RbTlSnCl6 (space group P-31c, #163) by r2SCAN+rVV10 -> mean atoms-in-molecules (AIM) charge on Rb 0.89 e, mean atoms-in-molecules (AIM) charge on Tl 0.80 e, mean atoms-in-molecules (AIM) charge on Sn 2.14 e, mean atoms-in-molecules (AIM) charge on Cl -0.64 e